Simulation summary

crystal & system & theory & remark & E_ads (negative if bound) [eV] & change in adsorption energy relative to the clean surface (positive = weaker binding) [eV] \\
\hline
CH₄* on Al/Co-terminated CoAl(110) precovered with 4.4 AlCl/nm² & 0.91 nm² cell & optB88-vdW//rev-vdW-DF2 & the same calculation in rev-vdW-DF2 missed its lab check on clean surfaces; the program warned about an electronic state & -0.28 & -0.13 \\